When iridium diffusion along the Σ5 (210)[001] symmetric tilt grain boundary in fcc rhodium is calculated with RPBE (remark: the same calculation in r2SCAN missed its lab check), the segregation energy from the energetically most favorable site in bulk rhodium (negative if exothermic) is -0.03 eV.
When indium diffusion along the coincidence-site-lattice interface between rhodium (111) and titanium-terminated TiN(111) (16:13 lattice match, 13.9° rotation, strains of -0.4% and -0.4% in TiN) is calculated with r2SCAN (remark: this method missed its lab check; an idealized interface; metastable, as the host can rebuild around the defect), the segregation energy from the energetically most favorable site in bulk rhodium (negative if exothermic) is -0.26 eV.
We ran r2SCAN on Te diffusion along the coincidence-site-lattice interface between Rh(111) and Al-terminated α-Al2O3(0001) (3:1 lattice match, 30° rotation, strains of -2.2% and -2.2% in Al2O3) (remark: this method missed its lab check; an idealized interface; the cell's two interfaces act on each other across the thin layer) and found that its segregation energy from the energetically most favorable site in bulk rhodium (negative if exothermic) is -0.82 eV.